DFT results

AgGa$_3$P$_2$Se$_2$ [P-4m2]
functional: vdW-DF3-opt1
ΔH$_f$: -0.38 eV per atom

Li$_2$CdGeSe$_2$Te$_2$ [C2]
functional: HSE
ΔH$_f$: -0.74 eV per atom